Calculated properties

Q: What does PBEsol on rescaled r2SCAN geometries give for cleavage through a sheet of Hf on Cu sites in the (100) plane of Cu in Fm3̄m (hafnium sheet concentration 3.92/nm², equivalent to 1 in every 4 primitive planar cells, neutral supercell, split at an interlayer distance of 1.79 Å) (remark: the same calculation in r2SCAN missed its lab check)?
A: The change in the relaxed work of separation per Hf atom (its segregation energy from the crystal to the new surface, negative if it embrittles) is -0.06 eV and the relative change in the relaxed work of separation (from the pure crystal's) is -1.1 %.